Computed values

Compound	System	Functional	Remark	Result
gas-phase reaction MoH2Cp2 + Si(OH)(OSiH3)3 → MoH(OSi(OSiH3)3)Cp2 + H2	second reactant: a molecular model of a lone silanol; surface modeled: silica	ωB97X-D3(BJ)	-	length of the reacting Mo–H bond in the first reactant 1.67 angstrom; Mayer bond order of the first reactant's reacting molybdenum–hydrogen bond 0.84; Hirshfeld atomic charge on molybdenum in reactant 1 0.35 e; d(H–O) of the reacting bond in the second reactant 0.96 angstrom; Mayer bond index for the H-O bond that reacts in the second reactant 0.93
the reactant complex of the gas-phase reaction MoH2Cp2 + Si(OH)(NH2)3 → MoH(OSi(NH2)3)Cp2 + H2	singlet; second reactant: a molecular model of a silanol on nitride; surface modeled: silicon nitride	ωB97X-D3(BJ)	-	interatomic distance R(Mo-H) for the bond cleaved during the reaction 1.68 angstrom; Mayer bond order for the molybdenum–hydrogen bond that undergoes cleavage in the reaction 0.82; interatomic distance R(H-O) for the bond cleaved during the reaction 0.97 angstrom; Mayer bond order for the hydrogen–oxygen bond that undergoes cleavage in the reaction 0.87; Mo–O distance (bond formed in the reaction) 3.67 angstrom; Mayer bond order of the new Mo–O bond made by the reaction 0.00
transition state of the gas-phase reaction MoH2Cp2 + SiH3OSiOSiH3 → MoH(SiH(OSiH3)2)Cp2	singlet path; second reactant: a molecular model of a twofold Si, which is a silylene; surface modeled: silica	ωB97X-D3(BJ)	-	r(Mo–H) for the bond being broken 2.05 angstrom; order of the breaking molybdenum-hydrogen bond from Mayer analysis 0.27; length of the forming Mo–Si bond 2.25 angstrom; Mo–Si Mayer bond order (forming bond) 1.24; length of the forming Si–H bond 1.55 angstrom; Si–H Mayer bond order (forming bond) 0.68
gaseous MoHCl4⁻	triplet, anion of: tetrachlorohydridomolybdenum	ωB97X-D3(BJ)	-	Mo-H internuclear distance 1.670 angstrom; length of the shortest bond between central Mo and ligand Cl 2.276 angstrom; center-to-ligand d_max(Mo–Cl) 2.377 angstrom; smallest ∠(Cl–Mo–Cl) 92 °; widest Cl–Mo–Cl angle 169 °; smallest angle subtended at molybdenum by its chlorine and hydrogen neighbours 85 °
gaseous MoH(NMe2)3	-	PBE0-D3(BJ)	a ground state's spin is unsure	distance from the central Mo to the ligand H atom 1.689 angstrom; distance from the central Mo to the ligand N atom 1.950 angstrom; IAO atomic charge at the Mo centre 1.15 e; net Bader charge on the Mo center 1.83 e